Compound, Space group, Case, Functional, Remark, Workfunction [eV], experiment
tantalum (001), "Im-3m, no. 229", t_film = 11.5 Å, GGA-PBEsol, -, 3.92, "work function = 4.15 eV (single crystal, (001) face)"
ordered Mg₀.₅Zn₀.₅Se (110), "P4/mmm, no. 123", t_film = 8.2 Å, r²SCAN, "doubtful: the k-mesh, or the interpolation on it, may be too coarse", 5.21, -
calcium disilicide, -, "thin film exposing the (11-20) face, roughly 8 angstroms thick", GGA-PBEsol, -, 3.87, -
MoZrN₂ (11-20), "P-6m2, no. 187", t_film = 8.9 Å, DFT-LDA, -, 4.08, -